DFT results

Formula & Space group & Method & Result \\
\hline
SrIrPdIn2 & P4/nmm & r2SCAN & states at the Fermi level per eV per atom of its element (Sr 4d) 0.32; states at the Fermi level per eV per atom of its element (Ir 5d) 0.54; states at the Fermi level per eV per atom of its element (Pd 4d) 0.25; states at the Fermi level per eV per atom of its element (In 5s) 0.073; states at the Fermi level per eV per atom of its element (In 5p) 0.47 \\
monoclinic CuSrSbS$_3$ & P2$_1$/m & HSE06 & calculated band gap 1.75 eV \\
tetragonal Al$_4$Ga$_2$AgLa & P4/mmm & r2SCAN & reflectance (450 nm) 56 %; reflectance (550 nm) 53 %; reflectance (633 nm) 53 %; reflectance (650 nm) 54 % \\
tetragonal Bi$_5$Ca$_8$Sb & I$\bar{4}$ & HSE06 & calculated band gap 0.00 eV \\